Simulation summary

Ti6C5 in C2/m, dilute Si solute by DFT (r2SCAN) → enthalpy of dissolution per Si atom 1.68 eV, Si solution enthalpy at saturation 3.13 eV, Si impurity relaxation volume Ω_rel 11.3 Å^3
trigonal V6C5, dilute Si dopant by DFT (r2SCAN) → enthalpy of dissolution per Si atom 2.42 eV, Si solution enthalpy at saturation 2.96 eV, Si impurity relaxation volume Ω_rel -1.0 Å^3